{"compound": "Nb₄CrSi₃(310) slab", "space_group": "No. 140", "method": "r²SCAN", "work function [eV]": 4.33}